## iron nickel antimonide (FeNiSb4) [P2/m]
r²SCAN results
net moment: 0.00 μB/atom

## YNi6Zn6 intermetallic [Immm]
revTPSS results
net moment: 0.00 μB/atom

## barium metatantalate [P-31m]
HSEsol results
net moment: 0.00 μB/atom

## Al2Se2S [Imm2]
r²SCAN results
net moment: 0.00 μB/atom

## barium cobalt oxide (BaCoO2) [P3_121]
r²SCAN results
net moment: 0.00 μB/atom

## potassium samarium oxide (KSmO2) [R-3m]
r²SCAN results
remark: 4f moments left out
net moment: 0.00 μB/atom

## ordered MgGe0.5Si0.5N2 [Pc]
r2SCAN+rVV10 results
net moment: 0.00 μB/atom

## Ho2CTe [P6_3/mmc]
r2SCAN+rVV10 results
remark: 4f moments left out
net moment: 0.00 μB/atom

## niobium vanadium oxide (NbV3O8) [P2/m]
r2SCAN+U results
remark: the magnetic order is undecided
net moment: 0.33 μB/atom

## ordered AlSb0.5P0.5 [I-42d]
r2SCAN+rVV10 results
net moment: 0.00 μB/atom

## Ag3SiTe4 [I-42m]
r2SCAN+rVV10 results
net moment: 0.00 μB/atom

## CsAsTeO6 [Imma]
r²SCAN results
net moment: 0.00 μB/atom

## barium chromium arsenide (BaCr2As2) [I4/mmm]
GGA-PBEsol results
net moment: 0.00 μB/atom

## lutetium copper oxide (LuCu6O8) [Fm-3m]
r2SCAN+U results
remark: the magnetic order is undecided
net moment: 0.07 μB/atom

## silver magnesium iron fluoride (AgMgFeF6) [P-31c]
HSE06 results
remark: the magnetic order is undecided
net moment: 0.00 μB/atom

## pseudobrookite magnesium dititanate
HSE06 results
net moment: 0.00 μB/atom

## Co8Ir [I4/mmm]
r²SCAN results
net moment: 1.78 μB/atom

## Fe7Al intermetallic [Fm-3m]
r²SCAN results
net moment: 2.35 μB/atom

## potassium aluminium hydride [P4/mmm]
r²SCAN results
net moment: 0.00 μB/atom

## TaTc intermetallic [Pm-3m]
r²SCAN results
net moment: 0.00 μB/atom

## NaTi2O4 [Pnma]
r²SCAN results
remark: the magnetic order is undecided
net moment: 0.14 μB/atom

## Ba3Fe2O6 [P21/c]
HSE06 results
net moment: 0.00 μB/atom

## aluminum zirconium nitride (AlZr4N3) [Pm-3m]
r²SCAN results
net moment: 0.00 μB/atom

## BaTe2 [I4/mcm]
r²SCAN results
net moment: 0.00 μB/atom